DFT results

CrNb3S6 (P6322), spins alternating (0001) planes by DFT (PBEsol) → volume 16.7 Å³/atom
Mg$_2$O$_6$SiTi (R3) by MACE-MPA-0 (machine-learned potential) → elastic constant C44 77.13 GPa, Poisson's ratio (Hill average) 0.264, longitudinal speed of sound in a polycrystal 8.852 km/s, transverse speed of sound in a polycrystal 5.015 km/s, elastic Debye temperature 776.1 K
GeSSe, sheet by DFT (PBEsol) → mean distance to the nearest neighbour 2.464 Å, height between the outermost atoms 2.903 Å, lattice constant a 3.480 Å, mean distance from the Ge site to its 6 nearest neighbours 2.480 Å
Sb2SSeTe (R3m), -2.25% biaxial strain in the (0001) plane by r²SCAN+rVV10 → energy relative to the unstrained cell 9.064 meV/atom, mean in-plane stress, positive in tension -2.347 GPa
ordered Hf$_{0.25}$Ti$_{0.25}$Zr$_{0.5}$O$_2$ (I$\bar{4}$2m) by HSEsol → computed band gap 5.03 eV
ordered In$_{0.5}$Al$_{0.5}$P (P3m1) by DFT (PBEsol) → volume 22.8 Å³/atom
Zn6SeTe5 (P3m1) by PBE0@PBE → computed smallest direct gap 2.269 eV
AlAs$_3$BGa (P3m1), biaxially strained by +1.6% in the (0001) plane, cell otherwise fixed by DFT (PBE) → lowest optical phonon at the zone centre (negative if imaginary) 61.71 cm⁻¹
ordered Si$_{0.5}$Ge$_{0.5}$ (R$\bar{3}$m) by DFT (PBE) → energy of formation 0.02 eV/atom
tungsten molybdenum ruthenium oxide WMoRuO$_9$ (P4mm), biaxial ε$_∥$ = +1%, (110) plane by DFT (PBE) (remark: doubtful) → density of states within about 0.4 eV of the Fermi level 0.311 states/eV per atom
intermetallic Cu$_2$AgIn (F$\bar{4}$3m) by DFT (r2SCAN) → lowest optical phonon at the zone centre (negative if imaginary) 111.0 cm⁻¹
Mg3Au (P63/mmc) by DFT (PBE) → density 5.791 g/cm³, mean distance to the nearest neighbour 2.944 Å, lattice constant a 6.071 Å, lattice constant c 4.849 Å, mean distance from the Au site to its 12 nearest neighbours 2.998 Å; vs observed: a = 4.63, c = 8.44 Å (DO_18)
titanium tin oxide TiSnO$_4$ (I$\bar{4}$m2) by DFT (PBE) → lattice constant a 3.885 Å, lattice constant c 10.39 Å, density 4.880 g/cm³, mean distance to the nearest neighbour 2.004 Å
indium aluminum phosphide InAl$_2$P$_3$ (P3m1), biaxial ε$_∥$ = -2.4%, (0001) plane by hybrid DFT (HSE06) → computed band gap 1.69 eV
cubic InN by PBE+D3 → bulk modulus 128 GPa; vs observed: InN (wurtzite, P63mc): bulk modulus = 139 GPa (from measured elastic constants)
AuC$_2$N$_2$Na (R$\bar{3}$) by SevenNet-0 (machine-learned potential) (remark: without LO-TO splitting) → top optical phonon 2182 cm-1